DFT results

rev-vdW-DF2 run on Pd3Rh (Pm-3m) (remark: doubtful) finished: mean magnitude of the group velocity on the Fermi surface = 2.561 10⁵ m/s
vdW-DF3-opt1 run on Pd3Cd (Pm-3m) (remark: doubtful) finished: mean magnitude of the group velocity on the Fermi surface = 3.363 10⁵ m/s
BLYP run on MoAu (Cmme), on the lattice of NbAu finished: mean magnitude of the group velocity on the Fermi surface = 3.839 10⁵ m/s
LAK run on β-ZrSi, under biaxial strain of +3% in the (010) plane (remark: doubtful) finished: mean magnitude of the group velocity on the Fermi surface = 4.086 10⁵ m/s
DFT-PBEsol run on AgCu (P4/nmm) (remark: doubtful) finished: mean magnitude of the group velocity on the Fermi surface = 9.797 10⁵ m/s
DFT-PBEsol run on WAl2Cu (P4/mmm), lattice parameters set to WPt2Cu values (remark: doubtful) finished: mean magnitude of the group velocity on the Fermi surface = 5.382 10⁵ m/s
MS-B86bl run on Ag3In (Pmm2) (remark: doubtful: the cells may differ in a second way, such as a distortion that only some of them made, so their differences needn't come from the stated change) finished: mean magnitude of the group velocity on the Fermi surface = 10.91 10⁵ m/s
vdW-DF2 run on YAu2In (Fm-3m), lattice parameters set to ZrAu2In values (remark: doubtful) finished: mean magnitude of the group velocity on the Fermi surface = 8.026 10⁵ m/s
WC run on Nb2IrCu (P4/mmm) (remark: doubtful) finished: mean magnitude of the group velocity on the Fermi surface = 4.202 10⁵ m/s
MS-B86bl run on LaYCu2 (Fm-3m) (remark: doubtful) finished: mean magnitude of the group velocity on the Fermi surface = 3.902 10⁵ m/s
DFT (r2SCAN) run on CaRhP (P-6m2) finished: mean magnitude of the group velocity on the Fermi surface = 4.986 10⁵ m/s, directionally averaged bare plasma frequency = 5.932 eV, intraband plasma frequency ω_p (E ∥ ab) = 7.068 eV, c-axis Drude plasma frequency = 2.374 eV, mean ρ_0 × λ over crystal directions = 9.803 10⁻¹⁶ Ω m², in-plane ρλ product = 7.237 10⁻¹⁶ Ω m²
DFT (LDA) run on Ru2RhCo (P2/m) finished: mean magnitude of the group velocity on the Fermi surface = 4.570 10⁵ m/s
DFT-PBEsol run on W3Ti (Fm-3m), lattice parameters set to W3Mo values finished: mean magnitude of the group velocity on the Fermi surface = 5.863 10⁵ m/s, directionally averaged bare plasma frequency = 7.542 eV, mean ρ_0 × λ over crystal directions = 6.266 10⁻¹⁶ Ω m²
HISS run on BaSrLi (I4mm) (remark: doubtful) finished: mean magnitude of the group velocity on the Fermi surface = 3.608 10⁵ m/s
DFT (LDA) run on MoNi (Pmma) (remark: doubtful) finished: mean magnitude of the group velocity on the Fermi surface = 3.241 10⁵ m/s
WC run on MgLaPd2 (P4/mmm) finished: mean magnitude of the group velocity on the Fermi surface = 5.118 10⁵ m/s